Computed values

Calculations on Ni2Pd2CuAg (P-1) with EAM (force field) yield a V/N of 13.7 Å³/atom.